Simulation summary

When orthorhombic Tl2MgTe2 (thallium magnesium telluride) (Ibam) is calculated with r2SCAN shifted to the HSE06 gap+SOC, the calculated offset of the absorption onset above the band gap is 0.06 eV, the photon energy hν at the 10 per micron onset of direct absorption is 1.88 eV, the absorption coefficient at 589 nm from direct transitions is 14 per μm and the ideal solar cell efficiency η (thickness L = 0.5 μm, direct absorption) is 29.6 %.

When rhombohedral Ag2CoMnCl6 (silver cobalt manganese chloride) (R3) is calculated with r2SCAN+U, the cell volume per atom is 21.6 Å^3/atom.

When In3Ga2F9 (R-3c) is calculated with r2SCAN, the m*_DOS (electrons) is 0.86 m_e, the conduction-band effective DOS at 300 K is 2e+19 cm^-3, the ΔE to next CB is 0.30 eV, the hole effective mass is 5.6 m_e, the hole DOS mass mdh is 9.2 m_e and the effective valence band density of states (300 K) is 7.1e+20 cm^-3.

When triclinic AgInCr2O8·2H2O (P-1) is calculated with r2SCAN, the conduction-band effective mass at 9° from [1−10] is 2.3 m_e, the effective mass of electrons in the [111] direction is 4.1 m_e and the conduction-band effective mass at 16° from [11−1] is 5.9 m_e.

We ran r2SCAN on hexagonal Ta-Co compound Ta4Co3 (P6/mmm) and found that its ε2^inter(3 eV) is 23 and its ε2^inter(5 eV) is 8.6.

When triclinic Rb2Cr2O7 (rubidium chromium oxide) (P-1) is calculated with r2SCAN, the ⟨V_Bader⟩(Rb) is 25.9 Å³, the ⟨V_Bader⟩(Cr) is 7.4 Å³ and the ⟨V_Bader⟩(O) is 18.3 Å³.

When orthorhombic ordered Mg0.5Cd0.5S (Pmn2_1) is calculated with HSE06, the calculated band gap is 2.76 eV.

When SrMg8Ag4 (I4/mmm) is calculated with r2SCAN (remark: metallic, and in good metals electrons carry most of the heat), the B/G is 2.54, the speed of sound (longitudinal) is 4.26 km s⁻¹, the shear wave velocity is 2.16 km s⁻¹, the mean acoustic wave velocity is 2.43 km s⁻¹, the Debye characteristic temperature is 260 K and the lower limit of lattice thermal conductivity is 0.62 W/m·K.

We ran r2SCAN+rVV10 on hexagonal RbYTe2 (rubidium yttrium telluride) (P6_3/mmc) and found that its ⟨V_Bader⟩(Rb) is 29.5 Å³, its ⟨V_Bader⟩(Y) is 16.6 Å³ and its ⟨V_Bader⟩(Te) is 50.0 Å³.

We ran r2SCAN+SOC on orthorhombic Sr2As2S5 (Pca2_1) and found that its r2SCAN gap with SOC is 1.55 eV.

When tetragonal MnAs2O4 (P4_2/mbc) is calculated with r2SCAN+U, the hole effective mass along the c axis is 2.0 m_e.

When trigonal Tl2MoF6 (thallium molybdenum fluoride) (P-3m1) is calculated with r2SCAN+U, the average on-site plus induced spin moment μs per Mo is 2 Bohr magnetons.